Simulation summary

Ni-Pt-Al compound NiPt4Al5 in P4/mmm, no. 123
functional: r²SCAN
density: 11.64 g cm⁻³
mean NN distance: 2.610 Å
lattice parameter along the a axis: 3.004 Å
lattice constant c: 15.39 Å
mean distance between the Pt site and its first-shell neighbors: 2.751 Å